When intact adsorbed Ta(OEt)5 on α-cristobalite SiO2(101) with 4.9 Q³ silanols/nm² (coverage 0.61 per nm²) is calculated with r2SCAN on r2SCAN+rVV10 geometries, the adsorbate-induced VL shift vs. the surface before adsorption is -0.51 eV.